Calculated properties

Compound & Case & Functional & Remark & Isotropic ¹⁷O hyperfine coupling [MHz] & Principal ¹⁷O hyperfine value (smallest in size) [MHz] & Principal ¹⁷O hyperfine value (middle in size) [MHz] & Principal ¹⁷O hyperfine value (largest in size) [MHz] \\
\hline
InGaZnO$_{4}$ in a low-density amorphous state at 5.53 g/cm³ & O atom (neighbours Ga at 1.82 Å (which has 3 O), Ga at 1.88 Å (3 O), Zn at 2.01 Å (4 O); 2.4 Å from the defect) at an O vacancy holding one H (charge 0; as H on metal; the missing O was bonded to 1 In and 2 Ga; nearest metals Ga at 1.6 Å, In at 2.1 Å, Ga at 2.4 Å, In at 3.5 Å and Zn at 3.5 Å) & r2SCAN & not checked against measurements; a learned potential made the glass; this form is never the stable one in HSE06 & -42.4 & -30.8 & -31.3 & -65.1 \\